DFT results

compound & space group & theory & density [g/cm³] & energy above competing phases [meV/atom] & cohesive energy [eV/atom] & states at Fermi level [per eV per atom] \\
\hline
MgNiAl$_2$ & P4/mmm, tetragonal & DFT (r2SCAN) & 3.76 & 112 & 3.68 & 0.36 \\
Sr$_2$Ni$_9$B & P6/mmm, hexagonal & DFT (r2SCAN) & 7.29 & 36 & 4.38 & 0.66 \\